Computed values

Formula  System  Theory  Remark  Result
unpassivated clean InAs(110) surface  reaction As4(g) → As4* (adsorption of a growth species), A = 1.57 nm² per surface cell  r²SCAN+rVV10  not checked against measurements  energy change on adsorption ΔE -0.80 eV
O/Ru(10$\bar{1}$1)  oxygen coverage of 1.5 nm⁻², most stable position  rev-vdW-DF2  this method missed its lab check on pure metals  binding energy of O on the surface with respect to gaseous H$_2$O − H$_2$ (negative when exothermic) -0.68 eV
clean InN(0001)-2×2 with In adatoms  reaction AlCH3(g) → AlCH3* (adsorption of a growth species), 1.30 nm² cell  HSE06-D3(BJ)//r²SCAN+rVV10  not checked against measurements; its electronic state is in doubt  energy change on adsorption ΔE -3.02 eV
single H$_2$ molecule on an intact free-standing monolayer of trigonal-prismatic (1H) MoS$_2$  -  rev-vdW-DF2 on r²SCAN+rVV10 geometries  r2SCAN+rVV10 missed its lab check on the few such cases measured  physical adsorption energy (negative = energetically favorable) -0.047 eV